Compound, Symmetry, Theory, Total magnetic moment per atom [μ_B/atom]
Sr2ThC6, "P21/c, No. 14", r²SCAN+rVV10, 0.0
BaGe2H, "P3m1, No. 156", r²SCAN+rVV10, 0.0
Nb5Ge3B, "P63/mcm, No. 193", r2SCAN, 0.0
Y2NiIn, "Pmc21, No. 26", r2SCAN, 0.0